Task: estimate the r2SCAN+rVV10 result for the etch step (*O)2SiF2 + CF3(g) → (*O)SiF2(CF3) + *O• (CF3• breaking the Si-O back bond, from the Si side) on α-quartz SiO2(0001) surface with a coverage of 9.7 F per nm² (1.44 nm² cell).
Answer: Bader charge of the reacting O atom at the transition state -0.99 e, Bader charge of the reacting Si atom at the transition state 3.27 e and Bader charge of the reacting C atom at the transition state 1.27 e